DFT results

Crystal  Space group  Method  Average volume per atom [A^3/atom]
La8Ir24AuGa15  Cmm2  DFT-r2SCAN  17.8
V2Hf2C3  R-3m, #166  DFT-r2SCAN  11.9